Compound; Symmetry; Functional; Result
CsCuNiF₆; Imma; r2SCAN+U; atomic volume 14.7 Å³/atom
ordered MnTe₀.₇₅S₀.₂₅; R3m; DFT (PBE); formation energy from the elements -0.28 eV/atom